Formula	System	Functional	Remark	Lower limit of log10 of the uptake rate on TiN(100) over that on Si3N4 (150 °C)	Lower limit of log10 of the uptake rate on TiN(100) over that on Si3N4 (250 °C)	Lower limit of log10 of the uptake rate on TiN(100) over that on Si3N4 (350 °C)	Upper limit of log10 of the uptake rate on TiN(100) over that on Si3N4 (150 °C)	Upper limit of log10 of the uptake rate on TiN(100) over that on Si3N4 (250 °C)	Upper limit of log10 of the uptake rate on TiN(100) over that on Si3N4 (350 °C)
pristine TiN(100) compared to amorphous Si₃N₄ bearing NH₂ (4.3 nm⁻²) and NH (4.3 nm⁻²)	initial uptake of tricarbonyl(2,3-dimethylbutadiene)ruthenium after the inhibitor butanal (100 Pa; a full layer wherever it stays), p_precursor = 10 Pa	transition-state theory on rev-vdW-DF2//r²SCAN+rVV10 (no better than guessing on published processes)	this method missed its lab check on sticking probabilities; first steps on ideal surfaces, not a film's selectivity; one patch of a glass that a learned potential made; the limits are for a further step that takes 1 s or no time; the slab has a lower form; this approach missed its lab check on selectivity; uptake on TiN(100) is rough	-23.7	-19.8	-17.1	-22.4	-18.6	-16.0